Calculated properties

Formula  Symmetry  Case  Functional  Remark  Result  measured
Fe4 Ni5  I4/mmm  -  MEAM (force field)  doubtful: the cell is unstable against strain in DFT  compression modulus 177 GPa  -
K2 Nb1 O6 Ta1  Cm  uniaxial strain ε = +2% along [001]  TASK  -  theoretical band gap 2.8 eV  unstrained KTa0.5Nb0.5O3 (alloy): band gap 3.6 eV